Computed values

- Y-Ni-In-Sn compound Y2Ni4InSn3 (No. 115): r²SCAN volume-normalized absorption cross section of a small nanosphere in water (400–700 nm) 21 μm²/μm³, volume-normalized absorption cross section of a small nanosphere in water (700–1350 nm) 8.1 μm²/μm³
- BrCeO3Ti (No. 12): r2SCAN+U b-axis electron effective mass 5.3 m_e, electron effective mass me* along the a direction 12 m_e
- Mg-Pt-Ga compound Mg3Pt12Ga (No. 123): r²SCAN electric field gradient Vzz at Ga -0.31 ×10²¹ V/m², (Vxx − Vyy)/Vzz at the Ga site 0.00, absolute value of eQV_zz/h at the gallium nucleus 1.29 MHz, highest-frequency Ga NQR line 0.645 MHz
- terbium zinc germanide (Tb4Zn5Ge6) (No. 36): r²SCAN avg. Bader vol. (Tb) 17.9 Å³, avg. Bader vol. (Zn) 15.9 Å³, avg. Bader vol. (Ge) 25.7 Å³
- Tl2MnPa2S6 (C2/m): r2SCAN+rVV10 magnetic moment per atom 0.3 Bohr magnetons per atom
- Ta-Pt-In compound TaPt6In (No. 123): r²SCAN volume-normalized absorption cross section of a small nanosphere in water (400–700 nm) 7.9 μm²/μm³, volume-normalized absorption cross section of a small nanosphere in water (700–1350 nm) 2.2 μm²/μm³
- AsP4Sc5 (No. 87): r²SCAN second-order elastic constant C16 17.2 GPa
- AgBrCl2 (No. 166): r2SCAN+rVV10 V/N 27 Å³/atom
- Ba6Pd2S (P21/c): r²SCAN avg. Bader vol. (Ba) 42.6 Å³, avg. Bader vol. (Pd) 50.3 Å³, avg. Bader vol. (S) 36.0 Å³
- lanthanum silver selenide (LaAgSe2) (No. 166): r2SCAN with spin–orbit coupling spin-orbit-induced spin splitting in the valence band 0.00 meV, valence-band spin-splitting constant 0.00 eV Å, conduction-electron spin splitting 0.00 meV, conduction-band spin-splitting constant α 0.00 eV Å
- YCu3 (Pmmn): r²SCAN number of 4d electrons per yttrium atom in filled states 2.2, occupied Y 4d band center relative to the Fermi level -2.28 eV, number of 3d electrons per copper atom in filled states 9.7, occupied Cu 3d band center relative to the Fermi level -3.20 eV
- Ti-Al compound TiAl28 (No. 217): r²SCAN free-carrier plasma energy without interband screening 4.93 eV, first (lowest) plasmon energy 15.97 eV, Q_LSP (−ε′/ε″) at 633 nm 1.6, solar absorptance of an opaque sample 12 %, VLT (10 nm film) 7 %, absorptive part ε2 of the interband dielectric function averaged from 800 to 2500 nm 153